Calculations on BaSr3AsGe3 (Pmm2) with PBEsol yield a formation energy from the elements of -0.71 eV/atom.

With HSE06, we obtain for BaBi2S5Sr (No. 8) (+1.2% shear strain between [100] and [010]) a computed minimum vertical band gap of 2.060 eV.